Computed values

Si3Sb4 [Fd-3m] | PBE (remark: doubtful) | DOS within ~0.4 eV of E$_F$ 0.587 states/eV per atom
hexagonal TaTiN$_2$ [P$\bar{6}$] | r²SCAN | DOS within ~0.4 eV of E$_F$ 0.337 states/eV per atom
monoclinic Ga$_3$Al$_3$N$_5$As [Cm], (001) biaxial strain, ε = +1% | r²SCAN | DOS within ~0.4 eV of E$_F$ 0.036 states/eV per atom
monoclinic PdNiSi$_2$ [P2$_1$/m] | revPBE | DOS within ~0.4 eV of E$_F$ 0.285 states/eV per atom
hexagonal La$_5$Pb$_3$Br [P6$_3$/mcm], in the La$_5$Pb$_3$Cl lattice | r²SCAN | DOS within ~0.4 eV of E$_F$ 0.747 states/eV per atom
trigonal CoAgNi [P3m1], under uniaxial strain of -2.25% in the [0001] direction, other dimensions fixed | PBEsol (remark: doubtful) | DOS within ~0.4 eV of E$_F$ 1.072 states/eV per atom | maximum local spin moment 1.798 μ_B | E$_{strain}$ 6.460 meV/atom | uniaxial stress (tension positive) -6.992 GPa
monoclinic Ir$_2$Ni$_6$GeSi$_7$ [Pm], (001) biaxial strain, ε = -0.5% | r²SCAN | DOS within ~0.4 eV of E$_F$ 0.254 states/eV per atom | E$_{strain}$ 0.615 meV/atom | ⟨σ$_∥$⟩ (tension positive) -1.605 GPa
trigonal SnSi$_3$C$_2$Ge$_2$ [P3m1] | LDA | DOS within ~0.4 eV of E$_F$ 0.258 states/eV per atom
monoclinic Pt$_3$Pd$_4$NiSi$_8$ [Pm], under uniaxial strain of +3% in the [100] direction, other dimensions fixed | WC | DOS within ~0.4 eV of E$_F$ 0.260 states/eV per atom
Si4GeC2Sn [Pm], Pm order with 71% unlike pairs | GFN1-xTB (tight binding) | DOS within ~0.4 eV of E$_F$ 0.294 states/eV per atom
orthorhombic Nb$_2$WMoO$_8$ [Cmm2] | PBE | DOS within ~0.4 eV of E$_F$ 0.400 states/eV per atom
orthorhombic TaW$_2$MoS$_8$ [Pmm2], -2% [100] uniaxial strain | r2SCAN+rVV10 | DOS within ~0.4 eV of E$_F$ 0.250 states/eV per atom | E$_{strain}$ 5.477 meV/atom | uniaxial stress (tension positive) -4.775 GPa